DFT results

When an isolated Sb solute atom in beta-Al<sub>12</sub>Mg<sub>17</sub> is calculated with r²SCAN (remark: it replaces Al; with a chemical potential of 0.0 eV for the replaced atom), the solution energy relative to the elemental solute is 0.15 eV.

When an isolated Si solute atom in orthorhombic Ti<sub>4</sub>BN<sub>2</sub> [Cmcm, orthorhombic] is calculated with r²SCAN (remark: it replaces B; with a chemical potential of -1.49 eV for the replaced atom), the solution energy relative to the elemental solute is -1.09 eV.

We ran r²SCAN on dilute Ca at the Ta position in alpha-tantalum hemicarbide (remark: with a chemical potential of -0.64 eV for the replaced atom) and found that its solution energy relative to the elemental solute is 2.91 eV.

We ran r²SCAN on an isolated Sc solute atom in tetragonal MnPt (platinum manganese) [P4/mmm, tetragonal] (remark: it replaces Mn; with a chemical potential of -1.23 eV for the replaced atom) and found that its solution energy relative to the elemental solute is -1.98 eV.

We ran r²SCAN on an isolated Co solute atom in AlTi<sub>2</sub>C MAX phase [P6<sub>3</sub>/mmc, hexagonal] (remark: it replaces Al; with a chemical potential of -0.83 eV for the replaced atom) and found that its solution energy relative to the elemental solute is 1.12 eV.

We ran r²SCAN on a dilute P solute in ThRh2Ge2 [I4/mmm] (remark: it replaces Ge; with a chemical potential of -0.73 eV for the replaced atom) and found that its solution energy relative to the elemental solute is -1.34 eV.

When an isolated Ga solute atom in B20 cobalt monosilicide is calculated with r²SCAN (remark: it replaces Si; with a chemical potential of -0.96 eV for the replaced atom), the solution energy relative to the elemental solute is -0.15 eV.

When a dilute Sn solute in Ni2HfSb [P63/mmc] is calculated with r²SCAN (remark: it replaces Sb; with a chemical potential of -0.44 eV for the replaced atom), the solution energy relative to the elemental solute is -0.28 eV.